Formula & Symmetry & System & Functional & Remark & Result \\
\hline
a single V adatom on bare TiN(111), ending in Ti & - & - & transition-state theory on r2SCAN+rVV10 with rev-vdW-DF2's prefactor & this method missed its lab check on barriers; the program warned about an electronic state; the slab's magnetism may be an artefact; only a scale, as the barrier is under 3 kT & hopping rate per path in the easiest direction at 250 °C 1.3e+11 s⁻¹; hopping rate per path in the easiest direction at 400 °C 2.4e+11 s⁻¹ \\
post-reaction adduct of the vapor-phase silylation Sn(N(CH$_{3}$)$_{2}$)4 + SiH$_{4}$ → Sn(N(CH$_{3}$)$_{2}$)3(SiH$_{3}$) + HN(CH$_{3}$)$_{2}$ & - & singlet & ωB97M-V//ωB97X-D3(BJ) & not checked against measurements & enthalpy relative to the separated reactants at 298 K -52.4 kJ/mol \\
transition state of the gas-phase abstraction Al(N(CH3)2)3 + H → Al(CH3NCH2)(N(CH3)2)2 + H2 & - & doublet path & ωB97X-D3(BJ) & - & absolute frequency of the imaginary mode 1114 cm^-1; Hirshfeld charge of the first reactant fragment 0.07 e; summed atomic spin populations Σρ_spin of the reactant 1 fragment 0.49 \\
amorphous In-Ga oxide (In:Ga = 1:5) & - & O atom (bonded to 3 Ga; 2.48 Å from the defect) at an O vacancy holding two H (charge 0; as two H on metals; the missing O was bonded to 1 In and 2 Ga; nearest metals Ga at 2.0 Å, In at 2.0 Å, Ga at 2.4 Å, Ga at 3.0 Å and Ga at 3.2 Å) & LAK on r2SCAN geometries & such values missed their lab check; a learned potential made the glass & oxygen-17 quadrupolar coupling C_Q 4.00 MHz \\
shorted capacitor with a tetragonal PbTiO$_{3}$ (001) ferroelectric layer (P4mm) on SrRuO$_{3}$(001) and under SrMoO$_{3}$(001), each electrode SrO-terminated at the film & - & 17 cation planes thick, ending in TiO2, cubic perovskite SrRuO3 and cubic perovskite SrMoO3 strained to fit the film, abrupt single-domain model, polarized away from the top interface, at the interface that the polarization points toward & r2SCAN+rVV10 & not checked against measurements & Ti(film)–O(electrode) contacts per unit interface area 6.6 per nm²; d$_{min}$(Ti_film–O_electrode) 1.80 Å; average Ti(film)–O(electrode) contact distance 1.80 Å; O(film)–Sr(electrode) contacts per unit interface area 26.6 per nm²; d$_{min}$(O_film–Sr_electrode) 2.98 Å; average O(film)–Sr(electrode) contact distance 2.98 Å \\
reaction of Mo(PF$_{3}$)$_{6}$ gas with 2 N$_{2}$O gas to form solid molybdenum, 2 POF$_{3}$(g), 4 PF$_{3}$(g) and 2 N$_{2}$(g) & - & - & r2SCAN+rVV10//rev-vdW-DF2 & this method missed its lab check, putting depositions too far uphill & reaction energy (electronic) -2.71 eV; reaction free energy at 200 °C with each gas at 1 bar -6.99 eV; reaction free energy at 300 °C with each gas at 1 bar -7.80 eV; reaction free energy at 400 °C with each gas at 1 bar -8.59 eV \\
tetragonal BaTiO$_{3}$ & P4mm & tetragonal perovskite structure, in tension along [111], other stresses relaxed & DFT (r2SCAN) & in r2SCAN the structure is unstable, or nearly so, even before it's strained; the structure may change to another form before the highest stress & transverse strain ε$_{⊥}$ orthogonal to [1$\bar{1}$0] and the load under an applied tensile strain of 8.4% -2.8 %; transverse strain ε$_{⊥}$ orthogonal to [1$\bar{1}$0] and the load under an applied tensile strain of 8.8% -3.1 %; transverse strain ε$_{⊥}$ orthogonal to [1$\bar{1}$0] and the load under an applied tensile strain of 10% -3.5 %; transverse strain ε$_{⊥}$ orthogonal to [1$\bar{1}$0] and the load under an applied tensile strain of 11.2% -3.8 %; transverse strain ε$_{⊥}$ orthogonal to [1$\bar{1}$0] and the load under an applied tensile strain of 11.9% -4.0 %; transverse strain ε$_{⊥}$ orthogonal to [1$\bar{1}$0] and the load under an applied tensile strain of 12.5% -4.2 % \\
cubic OsAl & Pm$\bar{3}$m & free-standing 0.45 nm thick (100) film, 3 atomic layers, both faces Al-terminated, 300 K, current along [010] & RPBE on rescaled r2SCAN geometries & not checked against measurements; the relaxation wasn't fully converged & G$_{ball}$/W 3.71 G₀/nm; ballistic Landauer conductance per cross-sectional area G/A 0.632 ×10¹⁵ S/m²; ballistic conductance per unit area normalised by its bulk value 0.512; ratio of electrical conductivity to that of the bulk for a common constant relaxation time 0.317; ratio of majority-spin to total ballistic conductance 70 % \\
trigonal V$_{2}$N & P$\bar{3}$1m & Pt interstitial ($\mathrm{Pt_{i}}$) & DFT (r2SCAN) & - & Bader charge on Pt -1.75 e; Pt site moment, m(Pt) 0 Bohr magnetons; Ω$_{rel}$ 20.9 Å³; closest Pt-V contact 2.26 Å \\
the reaction C2H6* → 2 CH3* on Ir(100) & - & - & r2SCAN+rVV10//rev-vdW-DF2 & the same calculation in rev-vdW-DF2 missed its lab check; only an estimate, as no saddle converged & activation energy (E$_{a}$) relative to the adsorbed reactant state 1.39 eV; E$_{TS}$ relative to the gas-phase reactant 0.99 eV \\
cubic Ni & Fm$\bar{3}$m & in tension along [211], other stresses relaxed & DFT (r2SCAN) & past the first instability in PBEsol & tensile stress (true) at 25% extension 26.5 GPa \\
β-Si3N4(0001) with 6.0 NH2 and 6.0 NH per nm² & - & reaction N-H* + SiMe2Cl2 → N-SiMe2Cl* + HCl (first ligand exchange), 1.50 nm² cell & RPBE//r2SCAN+rVV10 & not checked against measurements; other bonds change too & energy of reaction ΔE$_{r}$ (reactants and products both separated) 0.72 eV; reaction energy ΔE from non-interacting reactants to adsorbed products, desorption not included 0.20 eV; energy of desorption of the volatile reaction product 0.51 eV \\
amorphous In-Ga-Zn-O (In:Ga:Zn = 10:1:1) & - & In atom (bonded to 6 O; 3.38 Å from the defect) at interstitial H (charge -1; as a hydroxyl; nearest metals In at 2.4 Å, In at 2.7 Å, In at 2.8 Å, Ga at 2.9 Å and In at 3.4 Å) & HSE06 on r2SCAN geometries & such values missed their lab check, which had only other elements; a learned potential made the glass; the structure isn't a minimum in HSE06; it may ionize in a larger cell; metals trap two of the electrons, and in HSE06 such forms are almost never as stable as charge +1; includes a lasting rearrangement of the glass & quadrupole coupling constant C_Q of ¹¹⁵In -320 MHz \\
Ga$_{2}$O$_{3}$ in the amorphous phase & - & Ga atom (bonded to 4 O; 3.12 Å from the defect) at interstitial H (charge -1; as a hydroxyl; nearest metals Ga at 2.5 Å, Ga at 2.6 Å, Ga at 3.1 Å, Ga at 3.1 Å and Ga at 3.2 Å) & DFT (r2SCAN) & not checked against measurements; a learned potential made the glass; metals trap two of the electrons; includes a lasting rearrangement of the glass; without the cell's charged background, about 0.2 eV higher per unit of positive charge; with the core hole its sign may differ & Ga 1s XPS binding energy shift (initial-state approximation) referenced to the mean of all Ga sites in the defect-free film -0.20 eV; initial-state Ga 1s core-level binding energy shift relative to the same atom in the defect-free structure 0.04 eV \\
(101)-oriented alpha-cristobalite SiO$_{2}$ with 4.9 Q3 Si-OH surface sites per nm² & - & band of the C-C stretch of CH3 bonded to C (mixed with the C-C stretch of CH2 bonded to C and Si; one mode per cell) at the reacting site after the step O-H* + Si(nPr)(OMe)3 → O-Si(nPr)(OMe)2* + MeOH, 1.6 nm² cell & rev-vdW-DF2 & such values missed their lab check in r2SCAN+rVV10; the product may have lower forms & harmonic normal-mode frequency 1052 cm^-1 \\
NH3 adsorbed on Ru(10-15) precovered with 8.9 NH per nm² & - & 1.35 nm² cell & rev-vdW-DF2 & this method missed its lab check on clean surfaces & adsorption energy, with more negative values meaning stronger binding -0.88 eV; adsorption energy difference from the bare surface (positive if weaker) 0.46 eV \\